formula & case & method & remark & energy to move that N into the electrode [eV] & number of electrons that the defect gives the bottom electrode's own atoms (Bader) & number of electrons that the defect gives the top electrode's own atoms (Bader) & Bader charge of the moved N [e] & depth of the moved N past the electrode's first metal plane [Å] \\
\hline
short-circuited IrAl(001)/wz-Al$_{0.67}$Sc$_{0.33}$N(0001)/IrAl(001) heterostructure with each electrode terminated by its Ir plane & 8 cation planes thick, ordered alloy with zigzag chains of the rarer cation, CsCl-type IrAl strained to fit the film, abrupt single-domain model, polarized from bottom to top, with one N moved from the film's outermost layer into the electrode at the bottom interface, one per 83 Å², neutral cell & r2SCAN+rVV10 & not checked against measurements; the electrode is strained by up to 5.7% & 3.44 & -0.24 & -0.09 & -1.98 & 1.36 \\
short-circuited RuAl(001)/wz-Al$_{0.67}$Sc$_{0.33}$N(0001)/RuAl(001) heterostructure with each electrode terminated by its Ru plane & 8 cation planes thick, ordered alloy with zigzag chains of the rarer cation, CsCl-type RuAl strained to fit the film, abrupt single-domain model, polarized from bottom to top, with one N moved from the film's outermost layer into the electrode at the bottom interface, one per 83 Å², neutral cell & r2SCAN+rVV10 & not checked against measurements; the electrode is strained by up to 5.5% & 2.09 & -0.51 & 0.40 & -1.60 & 3.09 \\